Simulation summary

* alpha-WB (space group I41/amd): r²SCAN, with independent particles thin-film extinction coefficient (k) at λ = 365 nm 2.69, optical constant n of the film at a wavelength of 365 nm 2.28